Simulation summary

Within r2SCAN molecular dynamics, the recoil ejection of As from the surface of pristine GaAs(110) (kick along the outward normal to the As atom, which has 3 As-Ga bonds to the surface and is outermost, 1.35 nm² cell at 0 K, one trajectory after a recoil of 7.916 eV) is found to have a force pulling the As atom back toward the surface at 13.18 fs of 2.81 eV/Å, a force pulling the As atom back toward the surface at 24.25 fs of 3.60 eV/Å, a force pulling the As atom back toward the surface at 39.73 fs of 3.14 eV/Å, a force pulling the As atom back toward the surface at 58.73 fs of 2.57 eV/Å, a force pulling the As atom back toward the surface at 81.86 fs of 1.67 eV/Å and a force pulling the As atom back toward the surface at 109.38 fs of 0.94 eV/Å.